Simulation summary

Crystal  Theory  Remark  Energy change on adsorbing an isolated atom on the surface (negative if bound) [eV]
single N adatom on monolayer MoS₂  rev-vdW-DF2  not checked against measurements; the adatom is metastable, as it's lower once it enters or rearranges the surface  -1.461
a single N adatom on Cu(110)  r2SCAN+rVV10  not checked against measurements  -4.092
single Mo adatom on a single pseudomorphic layer of W on Ta(110)  r2SCAN+rVV10  this method missed its lab check on metal adatoms; the added element's arrangement is assumed  -5.183
single Al adatom on a pseudomorphic Al monolayer on Ru(0001)  PBEsol  the same calculation in r2SCAN+rVV10 missed its lab check on metal adatoms; the added element's arrangement is assumed  -2.841
a single Rh adatom on Ir(110)  PBEsol  the same calculation in r2SCAN+rVV10 missed its lab check on metal adatoms  -6.542
a single Cu adatom on one layer of pseudomorphic Au on W(110)  r2SCAN+rVV10  this method missed its lab check on metal adatoms; the added element's arrangement is assumed  -3.292
a single Ir adatom on Mo(110)  PBEsol  the same calculation in r2SCAN+rVV10 missed its lab check on metal adatoms  -8.156
one adsorbed Mo atom on the bare (100) surface of ZrN  RPBE  the same calculation in r2SCAN+rVV10 missed its lab check on metal adatoms; the program warned about an electronic state  -2.370
In/graphene (single adatom)  PBEsol  the same calculation in r2SCAN+rVV10 missed its lab check on metal adatoms  -0.958
single Ru adatom on Co(0001) with 0.25 ML Au substituted into the top layer  r2SCAN+rVV10  this method missed its lab check on metal adatoms; the added element's arrangement is assumed  -5.220